Simulation summary

Within MACE-MPA-0 (machine-learned potential), Mo2RuAl (Immm) is found to have a volume of 15 Å³ per atom.
Within PBEsol, ordered Hf0.75Zr0.25O2 (P2/m) (remark: without LO-TO splitting) is found to have a highest zone-center phonon frequency of 783 cm⁻¹.
YLa2Ga3 (P4/mmm) was studied in r2SCAN, where its density equals 6.274 g/cm³, its mean distance to the nearest neighbour equals 3.166 Å, its lattice constant a equals 3.703 Å, its lattice constant c equals 11.12 Å and its mean distance from the Y site to its 8 nearest neighbours equals 3.080 Å.
wurtzite MgTe was studied in BLYP, where its lowest optical phonon at the zone centre (negative if imaginary) equals 51.60 cm⁻¹.
Within LDA, K3BO3 (P63/m) is found to have a volume of 22 Å³ per atom.
B2 ScAl (Pm-3m) was studied in vdW-DF-C09, where its calculated band gap equals 0.0 eV.
InGa2Bi3 (I-4m2) was studied in r2SCAN (remark: without LO-TO splitting), where its highest zone-center phonon frequency equals 186 cm⁻¹.
ScSn (Cmcm) was studied in HSE06, where its density of states within about 0.2 eV of the Fermi level equals 0.445 states/eV per atom and its mean Fermi velocity equals 5.509 10⁵ m/s.
Within PBEsol, Al3Ni2 (Immm) (+2% (100) biaxial strain) (remark: without LO-TO splitting) is found to have a highest zone-center phonon frequency of 338 cm⁻¹.
Within PBEsol, Ru3HgSiGe (I4/mmm) is found to have a lowest optical phonon at the zone centre (negative if imaginary) of 47.79 cm⁻¹.
Within PBEsol, Mg2HgZn2Se5 (I-4m2) (2 GPa) (remark: without LO-TO splitting) is found to have a highest zone-center phonon frequency of 341 cm⁻¹.
Within HSE06, Ti4AsSiN2 (P-6m2) (in the Ti4AuSiN2 lattice) is found to have a density of states within about 0.2 eV of the Fermi level of 0.432 states/eV per atom.